amorphous SiO2 with 4.1 OH per nm², band of the bend of CH bonded to two C and Hf (mixed with the C-C stretch of CH bonded to two C and Hf; the 4th highest in wavenumber of 6 such; 2 modes per cell) at the reacting site before the step O-H* + (O)2Hf(C5H5)(NMe2)* → (O)3Hf(C5H5)* + HNMe2 (earlier: HfCp(NMe2)3 binds at O-H and loses NMe2 as HNMe2, then the grafted group loses NMe2 as HNMe2 to another O-H), 1.5 nm² cell by r²SCAN+rVV10 (remark: such values missed their lab check in r2SCAN+rVV10; one small patch, and a learned potential made the glass) → harmonic freq. (intensity-weighted avg.) 1033 cm^-1, harmonic frequency with H replaced by D 785 cm^-1